{"compound": "CdHgSTe", "space_group": "No. 25", "method": "PW91", "enthalpy of formation [eV/atom]": -0.4}
{"compound": "Ge2N2O", "space_group": "No. 36", "system": "(010) face, 5.8 Å thick layer", "method": "DFT (LDA)", "remark": "doubtful: it includes the strain energy of another functional's geometry", "specific surface energy [J/m²]": 1.7}
{"compound": "AsBiO6Rb2", "space_group": "No. 225", "method": "MACE-MPA-0 (machine-learned potential)", "Voigt–Reuss–Hill shear modulus [GPa]": 44.33, "E_VRH [GPa]": 106.6, "maximum phonon frequency at Γ (simulation cell) [cm^-1]": 535.7, "mixing enthalpy with respect to Pm-3m RbBiO3 and Pm-3m RbAsO3 [meV/atom]": -73.44, "Poisson's ratio (Voigt–Reuss–Hill average)": 0.202, "polycrystalline longitudinal sound velocity [km s⁻¹]": 4.460}
{"compound": "HfSe4Ti", "space_group": "No. 12", "system": "freestanding sheet, 1L", "method": "rVV10", "cleavage energy Ecl [J/m²]": 0.4}
{"compound": "Ruddlesden–Popper KLaO4Ti", "system": "(100) face, 7.6 Å thick layer", "method": "DFT-r2SCAN", "electron affinity (EA) [eV]": 1.4}
{"compound": "GeSiTi2", "space_group": "No. 12", "method": "PW91", "electronic DOS in a window of about ±0.4 eV centered on the Fermi energy [states/eV per atom]": 0.651}
{"compound": "HfS4Se2Sn2", "system": "neutral selenium antisite on the sulfur site (site 3 of 4) in a sheet, 27 atoms per supercell", "method": "DFT-PBE", "remark": "doubtful", "VBM depth below vacuum [eV]": 6.3}
{"compound": "nickeline (nickel arsenide)", "system": "(11-20) face, 7.3 Å thick layer", "method": "DFT-r2SCAN", "specific surface energy [J/m²]": 1.0}